DFT results

Calculations on orthorhombic TaW2Si6 (C222) with OFR2 (remark: doubtful: it includes the strain energy of another functional's geometry) yield an E_form of -0.30 eV atom⁻¹.
Calculations on trigonal TaZrMoS6 (P3m1) with DFT (LDA) (remark: doubtful: it includes the strain energy of another functional's geometry) yield an E_form of -1.17 eV atom⁻¹.
Calculations on orthorhombic Cs2AgNbSe4 (Fddd) with N12 yield an E_form of -0.90 eV atom⁻¹.
Calculations on trigonal Ti3Te5Se (P31m) with HSE06+D3(BJ) yield an E_form of -0.90 eV atom⁻¹.
Calculations on HfTiMnCo (P4mm) with OFR2 yield an E_form of -0.35 eV atom⁻¹.
With BLYP, we obtain for TiNb2MoN4 (P3m1) (remark: doubtful: it includes the strain energy of another functional's geometry) an E_form of -0.87 eV atom⁻¹.
Calculations on monoclinic ordered Ga0.5Al0.5P0.25As0.75 (Cm) with DFT-PBEsol yield an E_form of -0.40 eV atom⁻¹.
With MACE-MPA-0 (machine-learned potential), we obtain for orthorhombic RhCu2 (Immm) an E_form of 0.07 eV atom⁻¹.
With LAK, we obtain for cubic TiCu2Zn (F-43m) an E_form of -0.08 eV atom⁻¹.
With LAK, we obtain for SrPb3S4 (R-3m) an E_form of -1.20 eV atom⁻¹.
With DFT-r2SCAN, we obtain for tetragonal Ti6Nb2Pd3Pt (I4mm) an E_form of -0.45 eV atom⁻¹.
With optB88-vdW, we obtain for trigonal W2V4C5Si (P3m1) (remark: doubtful: it includes the strain energy of another functional's geometry) an E_form of -0.21 eV atom⁻¹.